K<sub>2</sub>BaMoWO<sub>8</sub> (R3m) | r²SCAN-L (remark: doubtful: the cell and its end members may not have kept one structure) | ΔE<sub>mix</sub> vs. R-3m K<sub>2</sub>BaMo<sub>2</sub>O<sub>8</sub> and R-3m K<sub>2</sub>BaW<sub>2</sub>O<sub>8</sub>: 0.146 meV per atom